{"compound": "PdAu2Cu2Zn2", "space_group": "C2/m", "method": "r²SCAN", "electronic DOS in a window of about ±0.4 eV centered on the Fermi energy [states/eV per atom]": 0.290}
{"compound": "Ca2Mg3La", "space_group": "P4/mmm", "method": "PBEsol", "electronic DOS in a window of about ±0.2 eV centered on the Fermi energy [states/eV per atom]": 1.014}
{"compound": "La2Cu3Si", "space_group": "P63/mmc", "method": "vdW-DF3-opt1", "electronic DOS in a window of about ±0.4 eV centered on the Fermi energy [states/eV per atom]": 0.461}
{"compound": "HfTiP", "space_group": "P31m", "system": "Sc incorporated on the Hf sublattice, substituted fraction x = 1/9", "method": "HSE06", "electronic DOS in a window of about ±0.4 eV centered on the Fermi energy [states/eV per atom]": 0.517}
{"compound": "Pd2AuAgSn4", "space_group": "P-3m1", "system": "neutral C interstitial, cell size N_atoms = 32", "method": "r²SCAN", "electronic DOS in a window of about ±0.4 eV centered on the Fermi energy [states/eV per atom]": 0.366}
{"compound": "PtAg3", "system": "(11-20) film, about 8 Å thick ({110} on the underlying cubic axes), with Cu for the outermost Ag", "method": "HSEsol", "workfunction [eV]": 4.51}
{"compound": "Nb2Pd9Sb", "space_group": "P4/mmm", "system": "neutral C interstitial, cell size N_atoms = 24", "method": "r²SCAN+SOC", "electronic DOS in a window of about ±0.4 eV centered on the Fermi energy [states/eV per atom]": 0.590}
{"compound": "BaTeS3", "space_group": "Pnma", "system": "Sr incorporated on the Ba sublattice, doped with 12.5% strontium", "method": "HSE06", "cell parameter a [angstrom]": 7.537, "unit-cell edge length b [angstrom]": 6.959, "c [angstrom]": 11.01, "average nearest-neighbor distance at the 9-coordinate dopant site [angstrom]": 3.366, "change in average atomic volume [%]": -0.820}
{"compound": "ordered ZnSiP1.5As0.5", "space_group": "C2", "system": "Sb incorporated on the As sublattice, substituted fraction x = 1/4", "method": "r²SCAN", "cell parameter a [angstrom]": 11.90, "unit-cell edge length b [angstrom]": 5.450, "c [angstrom]": 5.476, "average nearest-neighbor distance at the 4-coordinate dopant site [angstrom]": 2.530, "change in average atomic volume [%]": 1.651}
{"compound": "Ca3Ga5", "space_group": "P21/m", "system": "Si substituting for Ga (site 1 of 3), 1 in 20", "method": "PBEsol", "electronic DOS in a window of about ±0.4 eV centered on the Fermi energy [states/eV per atom]": 0.330}
{"compound": "SrAu2ZnSn", "space_group": "I-4m2", "system": "(100) surface, 11.0 Å thick layer", "method": "SG4", "remark": "doubtful: it includes the strain energy of another functional's geometry", "surface energy σ [J m-2]": 0.86}
{"compound": "LaBi2Sb2", "space_group": "Cmcm", "system": "(100) surface, 6.7 Å thick layer", "method": "HSE06", "electronic DOS in a window of about ±0.2 eV centered on the Fermi energy [states/eV per atom]": 0.286}
{"compound": "pyrochlore Lu2Ge2O7", "method": "HSE06", "median optical excitation energy [eV]": 11.60}
{"compound": "InGaNAs", "space_group": "Cm", "system": "neutral O interstitial, 32-atom cell, from the pure elements", "method": "r²SCAN+D4", "energy of formation [eV]": -1.70}
{"compound": "Ti5V7", "space_group": "P-3m1", "system": "Zr substituting for Ti (next to 6 V), 1 in 15", "method": "PBEsol", "electronic DOS in a window of about ±0.4 eV centered on the Fermi energy [states/eV per atom]": 1.742}
{"compound": "CaPtZnAl2", "space_group": "I4mm", "system": "(100) surface, 12.4 Å film", "method": "LDA", "remark": "doubtful: it includes the strain energy of another functional's geometry", "surface energy σ [J m-2]": 1.46}